First-principles data

| Formula | Symmetry | Case | Method | V/N [Å^3/atom] |
|---|---|---|---|---|
| Ta3B2 | P4/mbm, no. 127 | biaxially strained by -1.5% in the (110) plane | SG4 | 12.2 |
| rhombohedral cadmium metastannate | - | - | SevenNet-0 (machine-learned potential) | 13.6 |